{"formula": "a-Ta–O (28.6 at.% Ta and 71.4 at.% O)", "case": "Au dopant on a Ta site, ⟨…⟩ over sites", "xc": "HSE06", "remark": "this method missed its lab check; a learned potential made the glass", "vertical charge transition level above the VBM, charge -2 to -3 [eV]": 4.80, "vertical CTL (-2 → -3) depth from the CBM [eV]": 0.08, "vertical charge transition level above the VBM, charge -3 to -2 [eV]": 1.55, "vertical CTL (-3 → -2) depth from the CBM [eV]": 3.34, "vertical charge transition level above the VBM, charge -3 to -4 [eV]": 4.45, "vertical CTL (-3 → -4) depth from the CBM [eV]": 0.43}